Computed values

formula, case, functional, remark, result
"Si(100)-(2×1), with one Cl on each dimer atom", "C atom (in C2H2; bonded to H and C, and to Cl of the surface) of reacted C2H2 (turned into C2H2Cl (with Cl from the slab, on Si)), coverage 0.85 per nm²", PBEsol ΔSCF on r2SCAN+rVV10 geometries, "not checked against measurements; other products may be lower; less sure, as electrons probably drifted into a level that the hole pulls down", ΔE_B(C 1s) relative to gas-phase C2H2 (C bonded to H and C) -0.74 eV
bare Rh(111) surface, "C atom (in C4H9S; bonded to 2 H and 2 C; one of 2 alike) of reacted BuSH (split into C4H9S (on Rh) and H (on Rh)), at a coverage of 1.01/nm²", PBEsol ΔSCF on r2SCAN+rVV10 geometries, not checked against measurements; other products may be lower, "core-level C 1s binding-energy shift (relative to C bonded to 2 H and 2 C in gaseous BuSH, the lower in binding energy of 2 such, after adding the adsorbate-free surface's work function) -1.11 eV"
hydroxylated (-111) face of monoclinic-phase HfO2 bearing 2.3 terminal and 2.3 bridging OH groups per square nanometer, "C atom (in C6H17HfN3; bonded to 2 H, N and Hf) of the adsorbed product of the step O-Hf(NMe2)3* + O → O-Hf(NMe2)2(NMeCH2)* + OH (earlier: Hf(NMe2)4 binds at O-H and loses NMe2 as HNMe2), at a coverage of 0.76/nm²", r2SCAN ΔSCF on r2SCAN+rVV10 geometries, "not checked against measurements; the product may have lower forms; less sure, as electrons probably drifted into a level that the hole pulls down; about the mean of a spin-split line", "C 1s binding-energy shift relative to gas-phase Hf(NMe2)4 (C bonded to 3 H and N), averaged over 8 atoms of this kind -1.28 eV; final-state (screening) contribution to the C 1s core-level shift relative to C bonded to 3 H and N in gaseous Hf(NMe2)4, a mean over 8 such atoms -1.98 eV"
bare Cu(111) surface, "C atom (bonded to 3 H and C) of intact adsorbed RuCpEt(CO)2, at a coverage of 1.14/nm²", RPBE ΔSCF on r2SCAN+rVV10 geometries, not checked against measurements, "core-level C 1s binding-energy shift (relative to C bonded to 3 H and C in gaseous RuCpEt(CO)2, after adding the adsorbate-free surface's work function) -1.10 eV"
nitrided SiO2 on the (0001) and (000-1) faces of 4H-SiC, C atom (bonded to 4 Si at 1.86 to 2.00 Å; 2.8 Å from the defect's centre; 1.3 Å into the 4H-SiC from the interface at the Si face (0001) of 4H-SiC) at interstitial H (charge -1; 1.5 Å into the amorphous SiO2 from the interface at the Si face (0001) of 4H-SiC) in a stack, HSE06 ΔSCF, atoms' shifts narrowly missed their lab check; one small model of the interface; includes a wider rearrangement of the stack; atoms move off their sites, C 1s BE shift (reference: mean peak position inside defect-free 4H-SiC) -0.83 eV
"hydroxylated wurtzite ZnO(0001), with 5.6 bridging OH per nm²", "C atom (in CH3In; bonded to 3 H and In) of the adsorbed product of the step O-H* + O-InMe2* → (O)2InMe* + CH4 (earlier: InMe3 binds at O-H and loses Me as CH4), coverage 0.92 per nm²", r2SCAN ΔSCF on r2SCAN+rVV10 geometries, not checked against measurements; the slab has an unscreened polarization field; the product may have lower forms, "C 1s binding energy shift with respect to C bound to 3 H and one In in gaseous trimethylindium -1.67 eV; initial-state term of the C 1s BE shift, ref. C bonded to 3 H and In in gaseous InMe3 -0.52 eV; ΔBE_FS(C 1s) vs. C bonded to 3 H and In in gas-phase In(CH3)3 -1.15 eV"
"TiN(111) slab capped by a complete O plane in place of the next N plane, with one O–H bond per three capping O atoms", "C atom (in C11H24HfN3, which has no bond to the surface; bonded to H, 2 C and Hf; one of 5 alike) of reacted HfCp(NMe2)3 (turned into C11H24HfN3 (with H from the slab, with no bond to the surface)), at a coverage of 0.62/nm²", PBEsol ΔSCF on r2SCAN+rVV10 geometries, "not checked against measurements; an idealized termination; other products may be lower; the hole is probably overscreened in this small cell; a charge-transfer final state, so the main line may lie higher", "core-level C 1s binding-energy shift (relative to C bonded to H, 2 C and Hf in gaseous HfCp(NMe2)3, after adding the adsorbate-free surface's work function) -0.57 eV"
α-quartz SiO2(0001) with Si–O–Si bridges closing the surface and no hydroxyls, "C atom (bonded to 3 H and Al; one of 2 alike) of intact adsorbed AlMe2Cl, at a coverage of 0.70/nm²", PBEsol ΔSCF on r2SCAN+rVV10 geometries, not checked against measurements, C 1s core-level shift with respect to C bound to 3 H and Al in gaseous dimethylaluminum chloride -1.45 eV
bare Ta(110) surface, "C atom (bonded to O and 2 C, and to Ta of the surface) of intact adsorbed acetylacetone (enol), at a coverage of 0.81/nm²", PBEsol ΔSCF on r2SCAN+rVV10 geometries, not checked against measurements, "core-level C 1s binding-energy shift (relative to C bonded to O and 2 C in gaseous Hacac, 1.31, 1.38 and 1.49 Å from its heavy neighbours, after adding the adsorbate-free surface's work function) -2.28 eV"
bare Ir(111) surface, "C atom (bonded to 3 H and N) of intact adsorbed HNEtMe, at a coverage of 0.98/nm²", PBEsol ΔSCF on r2SCAN+rVV10 geometries, not checked against measurements, "core-level C 1s binding-energy shift (relative to C bonded to 3 H and N in gaseous HNEtMe, after adding the adsorbate-free surface's work function) -0.38 eV"
4H-SiC, "interstitial nickel, 4H polytype, charge 0, atom: C with 4 Si at 1.82 to 1.97 Å and 1 Ni at 1.98 Å, 2.0 Å from the defect", HSE06 ΔSCF on r2SCAN geometries, such values missed their lab check, C 1s core-level shift relative to the same site in the perfect crystal 0.23 eV; C 1s core-level shift with respect to the site-averaged pristine bulk value 0.25 eV
"CoSi2(111) without adsorbates, its outer trilayer consisting of one Co plane between two Si planes", "C atom (in a molecule with no bond to the surface; bonded to 3 H and C; one of 3 alike) of intact adsorbed GaEt3, at a coverage of 0.91/nm²", r2SCAN ΔSCF on r2SCAN+rVV10 geometries, "not checked against measurements; at best metastable, as a reacted form is lower", "C 1s CLS (reference: C bonded to 3 H and C in gas-phase Et3Ga, work function φ of the adsorbate-free surface added) -1.65 eV; initial-state part of the C 1s shift (relative to C bonded to 3 H and C in gaseous GaEt3, after adding the adsorbate-free surface's work function) 0.17 eV; final-state (screening) part of the C 1s shift (relative to C bonded to 3 H and C in gaseous GaEt3, after adding the adsorbate-free surface's work function) -1.82 eV"
"Si0.5Ge0.5(100)-(2×1), with one H on each dimer atom", "C atom (in C2H2; bonded to H and C, and to Si of the surface) of reacted C2H2 (inserted into a surface Ge-Si bond), coverage 0.82 per nm²", r2SCAN ΔSCF on r2SCAN+rVV10 geometries, "not checked against measurements; one random arrangement of the alloy; other products may be lower; less sure, as electrons probably drifted into a level that the hole pulls down", ΔE_B(C 1s) relative to gas-phase C2H2 (C bonded to H and C) -2.97 eV; final-state effect on the C 1s CLS relative to gaseous C2H2 (C bonded to H and C) -3.31 eV
hydroxylated (001) surface of anatase TiO2 with 4.7 terminal OH groups per nm², "C atom (bonded to 3 H and C; C-C 1.49 Å) of intact adsorbed acetylacetone (enol), at a coverage of 0.78/nm²", HSE06 ΔSCF on r2SCAN+rVV10 geometries, not checked against measurements; the real surface's full reconstruction is left out, shift in carbon 1s binding energy from that of carbon bonded to 3 H and one C and lying 1.50 Å from its heavy neighbour in gaseous acetylacetone (Hacac) -0.41 eV
distorted form of the adsorbate-free c-TaN(100) surface, "C atom (bonded to 2 O and C, and to Ta of the surface) of intact adsorbed CF3COOH, at a coverage of 0.65/nm²", RPBE ΔSCF on r2SCAN+rVV10 geometries, "not checked against measurements; the thin slab distorts; the surface is metastable, as it has a lower form; the slab is probably too thin, so it may be 0.4 eV off", "C 1s CLS (reference: C bonded to 2 O and C in CF3COOH gas, adsorbate-free surface WF added) -6.05 eV"
amorphous InGaZnO4 with 6.9 OH groups/nm², "C atom (bonded to 3 H and N; one of 8 alike) of intact adsorbed Ti(NMe2)4, at a coverage of 0.86/nm²", r2SCAN ΔSCF on r2SCAN+rVV10 geometries, "not checked against measurements; one small patch, and a learned potential made the glass; the surface is metastable, as it has a lower form", "ΔBE(C 1s) referenced to C with 3 H neighbors and one N neighbor in gaseous Ti(NMe2)4, 8-atom average -0.38 eV; initial-state part of the C 1s shift (relative to C bonded to 3 H and N in gaseous Ti(NMe2)4, a mean over 8 such atoms) 0.46 eV; final-state (screening) part of the C 1s shift (relative to C bonded to 3 H and N in gaseous Ti(NMe2)4, a mean over 8 such atoms) -0.84 eV"
bare W(110) surface, "C atom (bonded to H, 2 C and Ru; C-C 1.44 to 1.51 Å, C-Ru 2.15 Å; one of 2 alike) of intact adsorbed (benzene)(1,3-cyclohexadiene)ruthenium, at a coverage of 0.88/nm²", RPBE ΔSCF on r2SCAN+rVV10 geometries, "not checked against measurements; partly dissociated, with a bond stretched by over 18%", "core-level C 1s binding-energy shift (relative to C bonded to H, 2 C and Ru in gaseous Ru(C6H6)(chd), a weighted mean over 7 such atoms, after adding the adsorbate-free surface's work function) -1.12 eV"
hydroxylated (0001) surface of α-Al2O3 with a bridging OH density of 15.3 nm⁻², "C atom (bonded to 3 H and C; one of 6 alike) of intact adsorbed In(acac)3, at a coverage of 0.73/nm²", r2SCAN ΔSCF on r2SCAN+rVV10 geometries, not checked against measurements, core-level C 1s binding-energy shift (relative to C bonded to 3 H and C in gaseous In(acac)3) -0.87 eV; initial-state part of the C 1s shift (relative to C bonded to 3 H and C in gaseous In(acac)3) -0.02 eV; final-state (screening) part of the C 1s shift (relative to C bonded to 3 H and C in gaseous In(acac)3) -0.85 eV
bare GaAs(110), "C atom (bonded to H and 2 C; one of 5 alike) of intact adsorbed aniline, coverage 0.74 per nm²", PBEsol ΔSCF on r2SCAN+rVV10 geometries, "not checked against measurements; less sure, as electrons probably drifted into a level that the hole pulls down", "core-level C 1s binding-energy shift relative to C bonded to H and 2 C in gaseous aniline, a mean over 5 such atoms -0.07 eV"
pristine AlN (10-10) facet, "C atom (in C4H12N2Sn; bonded to 3 H and N; C-N 1.47 Å; one of 2 alike) of reacted Sn(NMe2)4 (split into C4H12N2Sn (on Al and N), C2H6N (on Al and N) and C2H6N (on Al)), at a coverage of 0.59/nm²", HSE06 ΔSCF on r2SCAN+rVV10 geometries, not checked against measurements; other products may be lower, XPS chemical shift of C 1s relative to carbon bonded to 3 H and N in gaseous tetrakis(dimethylamino)tin -0.70 eV
hydroxylated hexagonal La2O3(0001) surface at a coverage of 10.0 OH nm⁻², "C atom (in C6H17N2OZr; bonded to 3 H and N; one of 2 alike) of the adsorbed product of the step O-Zr(NEtMe)3* + H2O → O-Zr(NEtMe)2(OH)* + HNEtMe (earlier: Zr(NEtMe)4 binds at O-H and loses NEtMe as HNEtMe), at a coverage of 0.83/nm²", PBEsol ΔSCF on r2SCAN+rVV10 geometries, "not checked against measurements; one of several forms of this termination; the surface is metastable, as it has a lower form; the product may have lower forms; a little less sure, as it converged slowly", shift in C 1s binding energy from C bonded to 3 H and N in gas-phase Zr(NEtMe)4 (mean over 4 atoms) -1.55 eV
"clean (010)-oriented NiSi surface (Pnma convention, b shorter than a and c)", "C atom (bonded to 3 H and O; one of 4 alike) of intact adsorbed Ti(OMe)4, at a coverage of 0.89/nm²", r2SCAN ΔSCF on r2SCAN+rVV10 geometries, "not checked against measurements; the thin slab distorts; the surface is metastable, as it has a lower form; partly dissociated, with a bond stretched by over 18%", "core-level C 1s binding-energy shift (relative to C bonded to 3 H and O in gaseous Ti(OMe)4, after adding the adsorbate-free surface's work function) -0.39 eV; initial-state part of the C 1s shift (relative to C bonded to 3 H and O in gaseous Ti(OMe)4, after adding the adsorbate-free surface's work function) 1.68 eV; final-state (screening) part of the C 1s shift (relative to C bonded to 3 H and O in gaseous Ti(OMe)4, after adding the adsorbate-free surface's work function) -2.07 eV"